According to PBEsol, Cu2SOH2 in Pmn21, No. 31 has a theoretical band gap of 1.11 eV.
At the PBE0-1/3+SOC level, ordered Cs0.5Rb0.5NaTiO3 in Amm2, No. 38 shows a theoretical band gap of 6.93 eV.